compound, symmetry, system, functional, remark, result
"hydroxylated β-Ga2O3(010), with 5.8 terminal OH and 5.8 bridging OH per nm²", -, "O atom (bonded to O and Ga of the surface; accepting an H bond from O) of reacted atomic O (turned into HO2 (with OH from the slab, on Ga)), coverage 0.73 per nm²", r²SCAN on r²SCAN+rVV10 geometries, other products may be lower, initial-state Bader charge of O (no core hole) -0.63 e
m-ZrO2, -, "pair made of interstitial hydrogen and zirconium-site scandium, charge 0, atom: O with 1 H at 0.99 Å, 1 Sc at 2.19 Å, 2 Zr at 2.19 to 2.27 Å and 1 O at 2.60 Å, 1.0 Å from the defect", r2SCAN, -, ground-state partial charge on oxygen from Bader analysis -1.36 e; change in O Bader charge relative to the perfect crystal -0.06 e
"hydroxylated wurtzite ZnO(0001), with 5.6 bridging OH per nm²", -, "surface O atom (bonded to H and Zn; accepting an H bond from O; 0.6 Å above the adsorbate-free surface's top heavy atom) beside intact adsorbed SiMe3(NMe2), coverage 0.92 per nm²", r²SCAN on r²SCAN+rVV10 geometries, the slab has an unscreened polarization field; a bond of the surface opens, "initial-state Bader charge of O (no core hole) -1.29 e; Q_Bader of O (final state, incl. core-hole charge) -0.83 e"
monoclinic HfO2, P2_1/c, "pair made of an oxygen vacancy and hafnium-site lutetium, +1 charge state, on the oxygen site with 3 hafnium neighbors between 2.04 and 2.14 Å", r2SCAN, -, Bader charge of one O atom 3.2 Å from the defect center -1.38 e; Bader charge of one Hf atom 3.2 Å from the defect center 2.61 e; Bader charge of one O atom 3.3 Å from the defect center -1.36 e; Bader charge of one O atom 4.1 Å from the defect center -1.36 e; Bader charge of one Hf atom 4.4 Å from the defect center 2.66 e; Bader charge of one O atom 4.5 Å from the defect center -1.34 e
clean AlN(10-10), -, "O atom (in C5H2F5O2; bonded to H and C, and to Al of the surface; donating an H bond to O) of reacted hexafluoroacetylacetone (enol) (split into C5H2F5O2 (on Al and N) and F (on Al)), adsorbed at an areal density of 1.08/nm²", r²SCAN on r²SCAN+rVV10 geometries, other products may be lower, "initial-state Bader charge of O (no core hole) -1.30 e; Q_Bader of O (final state, incl. core-hole charge) -0.80 e; Bader electrons gained by the adsorbate upon core-hole creation (overestimates the charge transfer) 0.22"
MoP, P-6m2, "bound O–vacancy pair, with the vacancy on the P site,, O coordinated by 3 Mo", r2SCAN, -, q_Bader(O) -1.11 e; QTAIM atomic basin volume of O 10.3 Å3
low-cristobalite SiO2 (101) facet terminated by single silanols at 4.9/nm², -, "O atom (in C9H24N3O3Zr; bonded to H and O) of the adsorbed product of the step O-Zr(NEtMe)3* + O3 → O-Zr(NEtMe)2(NMeCHMe-OOOH)* (earlier: Zr(NEtMe)4 binds at O-H and loses NEtMe as HNEtMe), adsorbed at an areal density of 0.61/nm²", r²SCAN on r²SCAN+rVV10 geometries, "the product may have lower forms; less sure, as electrons probably drifted into a level that the hole pulls down", "Q_Bader of O (final state, incl. core-hole charge) -0.45 e; Bader electrons gained by the adsorbate upon core-hole creation (overestimates the charge transfer) 0.09"
rhombohedral AlLaO3, R-3c, "pair made of oxygen-site fluorine and lanthanum-site calcium, defect charge of 0", r2SCAN, -, mean Bader charge per atom for 4 O atoms lying 2.5 Å from the defect center -1.56 e; mean Bader charge per atom for 2 Al atoms lying 2.5 Å from the defect center 2.52 e; mean Bader charge per atom for 4 O atoms lying 3.3 Å from the defect center -1.57 e; mean Bader charge per atom for 4 O atoms lying 3.6 Å from the defect center -1.56 e; mean Bader charge per atom for 2 O atoms lying 4.2 Å from the defect center -1.56 e
bare Cu(100) surface, -, "O atom (bonded to Mo, and to Cu of the surface) of intact adsorbed MoO2Cl2, adsorbed at an areal density of 0.99/nm²", r²SCAN on r²SCAN+rVV10 geometries, "at best metastable, as a reacted form is lower", "initial-state Bader charge of O (no core hole) -0.88 e; Q_Bader of O (final state, incl. core-hole charge) -0.64 e; Bader electrons gained by the adsorbate upon core-hole creation (overestimates the charge transfer) 0.89"
"hydroxylated MgO(111), with 13.1 bridging OH per nm²", -, "O atom (bonded to Mo; accepting an H bond from O; one of 2 alike) of intact adsorbed MoO2Cl2, coverage 1.09 per nm²", r²SCAN on r²SCAN+rVV10 geometries, a bond of the surface opens, initial-state Bader charge of O (no core hole) -0.83 e
clean InP(110), -, "O atom (bonded to H and C; donating an H bond to O) of intact adsorbed hexafluoroacetylacetone (enol), adsorbed at an areal density of 0.68/nm²", r²SCAN on r²SCAN+rVV10 geometries, -, "initial-state Bader charge of O (no core hole) -1.21 e; Q_Bader of O (final state, incl. core-hole charge) -0.75 e; Bader electrons gained by the adsorbate upon core-hole creation (overestimates the charge transfer) 0.40"
β-Si3N4 (10-10) surface without adsorbates, -, "O atom (bonded to 2 O) of intact adsorbed O3, adsorbed at an areal density of 0.76/nm²", r²SCAN on r²SCAN+rVV10 geometries, a bond of the surface opens, initial-state Bader charge of O (no core hole) -0.07 e
rutile GeO2, -, "pair made of germanium-site silicon and oxygen-site fluorine, charge +1, atom: O with 1 Si at 1.70 Å and 2 Ge at 1.89 Å, 1.7 Å from the defect", r2SCAN, -, ground-state partial charge on oxygen from Bader analysis -1.43 e; change in O Bader charge relative to the perfect crystal -0.14 e
bare zinc-blende ZnS(110), -, "O atom (bonded to H and C; donating an H bond to S) of intact adsorbed acetic acid, adsorbed at an areal density of 0.82/nm²", r²SCAN on r²SCAN+rVV10 geometries, -, "initial-state Bader charge of O (no core hole) -1.20 e; Q_Bader of O (final state, incl. core-hole charge) -0.73 e; Bader electrons gained by the adsorbate upon core-hole creation (overestimates the charge transfer) 0.21"
clean Si(111)-(2×2) adatom–rest-atom surface, -, "O atom (bonded to H and C) of intact adsorbed acetic acid, adsorbed at an areal density of 0.65/nm²", r²SCAN on r²SCAN+rVV10 geometries, "the real surface's full reconstruction is left out; at best metastable, as a reacted form is lower; a bond of the surface opens", "initial-state Bader charge of O (no core hole) -1.21 e; Q_Bader of O (final state, incl. core-hole charge) -0.77 e; Bader electrons gained by the adsorbate upon core-hole creation (overestimates the charge transfer) 0.27"
VC, Fm-3m, "O_i diffusion, O on the C site with that atom kicked out in the ground state, at the highest saddle point for 3D diffusion, where O has 4 C and 4 V neighbors", r2SCAN, "run without spin, though r2SCAN would give the crystal moments", q_Bader(O) -1.01 e; QTAIM atomic basin volume of O 6.8 Å3